First-principles data

bare Mo(110), surface Mo atom (bonded to 10 Mo, and to 2 C and W of the adsorbate; 0.1 Å above the adsorbate-free surface's top heavy atom) beside the adsorbed product of the step W(CO)6 → W(CO)5* + CO*, coverage 0.89 per nm²
functional: RPBE ΔSCF on r2SCAN+rVV10 geometries
remark: its lab check passed, but had no case like this; the product may have lower forms
core-level Mo 3d5/2 binding energy (from the Fermi level, calibrated to one measured line): 227.82 eV
core-level Mo 3d5/2 binding-energy shift (relative to the substrate's own line): -0.08 eV